Simulation summary

formula; system; method; remark; log10 kf(200 °C) in s⁻¹; log10 kf(300 °C) in s⁻¹; log10 kf(400 °C) in s⁻¹; log10(k_rev/s⁻¹) at 300 °C, per site at unit coverages; common logarithm of the reaction probability per molecule striking the surface from the gas at 300 °C
reaction Al(C2H5)2(acac)* → Al(C2H5)(acac)* + C2H5* on Al/Ru-terminated RuAl(110); acac: acetylacetonate; harmonic transition-state theory on rev-vdW-DF2; this method missed its lab check on barriers; 12.2; 12.3; 12.3; 9.1; 0.0